DFT results

amorphous InGaZnO4 of low density (5.24 g/cm³), O atom (neighbours Ga at 1.92 Å (which has 4 O), In at 2.16 Å (4 O), In at 2.37 Å (6 O), Zn at 2.37 Å (4 O); 2.19 Å from the defect) at an O vacancy (charge +2; the missing O was bonded to 1 In and 2 Ga; nearest metals Ga at 1.9 Å, Ga at 2.0 Å, In at 2.6 Å, In at 3.0 Å and Zn at 3.5 Å) by HSE06 on r²SCAN geometries (remark: such values missed their lab check; a learned potential made the glass) -> ¹⁷O quadrupole coupling C_Q (eQV_zz/h) -4.03 MHz, EFG asymmetry parameter η 0.47
amorphous In-Zn oxide (In:Zn = 1:3), O atom (bonded to 3 In and 2 Zn; to 2 In and 2 Zn without the defect; 3.31 Å from the defect) at interstitial H (charge -1; as H on metal; nearest metals Zn at 1.6 Å, Zn at 1.9 Å, In at 2.9 Å, Zn at 3.0 Å and Zn at 3.0 Å) by r2SCAN meta-GGA (remark: such values missed their lab check; a learned potential made the glass; usually not the lowest form at this charge) -> ¹⁷O quadrupole coupling C_Q (eQV_zz/h) -2.21 MHz, EFG asymmetry parameter η 0.38
a-In–Ga–Zn–O with cation ratio In:Ga:Zn = 1:3:6, O atom (bonded to 2 In, 1 Ga and 1 Zn; 3.34 Å from the defect) at an O vacancy holding two H (charge +2; as one H on metal and a hydroxyl; the missing O was bonded to 1 In, 1 Ga and 1 Zn; nearest metals Ga at 2.1 Å, Zn at 2.5 Å, In at 2.7 Å, Zn at 3.3 Å and Ga at 3.5 Å) by r2SCAN meta-GGA (remark: such values missed their lab check; a learned potential made the glass) -> ¹⁷O quadrupole coupling C_Q (eQV_zz/h) 4.43 MHz, EFG asymmetry parameter η 0.28
a-In–Ga–Zn–O with cation ratio In:Ga:Zn = 2:2:1, O atom (bonded to 1 In, 1 Ga and 2 Zn at 1.91 to 2.16 Å), defect-free, melt-quenched sample 6 by r²SCAN with semicore states (remark: such values missed their lab check; a learned potential made the glass) -> ¹⁷O quadrupole coupling C_Q (eQV_zz/h) 1.89 MHz
In-Zn-O in the amorphous phase (In:Zn at. ratio 1:2), O atom (bonded to 2 In and 1 Zn at 2.04 to 2.09 Å), defect-free, melt-quenched sample 1 by r2SCAN meta-GGA (remark: such values missed their lab check; a learned potential made the glass) -> ¹⁷O quadrupole coupling C_Q (eQV_zz/h) 4.59 MHz, EFG asymmetry parameter η 0.76
amorphous In-Ga-Zn oxide (In:Ga:Zn = 1:3:2), O atom (bonded to 1 In and 2 Ga at 1.91 to 2.09 Å), defect-free, quenched sample 3 by r²SCAN with semicore states (remark: such values missed their lab check; a learned potential made the glass) -> ¹⁷O quadrupole coupling C_Q (eQV_zz/h) 4.97 MHz
a-In–Ga–Zn–O with cation ratio In:Ga:Zn = 1:1:4, O atom (bonded to 1 In, 1 Ga and 2 Zn at 1.84 to 2.37 Å), defect-free, melt-quenched sample 2 by r2SCAN meta-GGA (remark: such values missed their lab check; a learned potential made the glass) -> ¹⁷O quadrupole coupling C_Q (eQV_zz/h) 3.12 MHz, EFG asymmetry parameter η 0.37
a-In–Ga–Zn–O with cation ratio In:Ga:Zn = 1:4:1, O atom (bonded to 1 In and 2 Ga at 1.81 to 2.15 Å), defect-free, melt-quenched sample 1 by LAK on r²SCAN geometries (remark: such values missed their lab check; a learned potential made the glass) -> ¹⁷O quadrupole coupling C_Q (eQV_zz/h) 4.67 MHz
a-In–Ga–Zn–O with cation ratio In:Ga:Zn = 1:2:1, O atom (bonded to 3 In and 1 Zn at 1.92 to 2.39 Å), defect-free, melt-quenched sample 3 by r²SCAN with semicore states (remark: such values missed their lab check; a learned potential made the glass; the sign means little, as η is near 1) -> ¹⁷O quadrupole coupling C_Q (eQV_zz/h) 1.89 MHz
a-In–Ga–Zn–O with cation ratio In:Ga:Zn = 3:2:1, O atom (bonded to 3 In and 1 Ga; 3.95 Å from the defect) at an O vacancy (charge 0; the missing O was bonded to 3 In and 1 Ga; nearest metals In at 1.4 Å, Ga at 2.1 Å, In at 2.3 Å, In at 2.6 Å and Zn at 3.3 Å) by r2SCAN meta-GGA (remark: such values missed their lab check; a learned potential made the glass; it may ionize in a larger cell) -> ¹⁷O quadrupole coupling C_Q (eQV_zz/h) 1.92 MHz, EFG asymmetry parameter η 0.46
amorphous In2O3, O atom (bonded to 4 In; 3.56 Å from the defect) at an O vacancy (charge +2; the missing O was bonded to 3 In; nearest metals In at 2.5 Å, In at 2.7 Å, In at 2.8 Å, In at 2.9 Å and In at 3.6 Å) by HSE06 on r²SCAN geometries (remark: such values missed their lab check; a learned potential made the glass) -> ¹⁷O quadrupole coupling C_Q (eQV_zz/h) 2.74 MHz
In-Ga-O in the amorphous phase (In:Ga at. ratio 3:1), O atom (bonded to 3 In; 3.05 Å from the defect) at interstitial H (charge -1; as H on metal; nearest metals Ga at 1.7 Å, In at 1.7 Å, Ga at 2.6 Å, In at 2.9 Å and In at 3.4 Å) by HSE06 on r²SCAN geometries (remark: such values missed their lab check; a learned potential made the glass; usually not the lowest form at this charge; includes a lasting rearrangement of the glass) -> ¹⁷O quadrupole coupling C_Q (eQV_zz/h) 5.29 MHz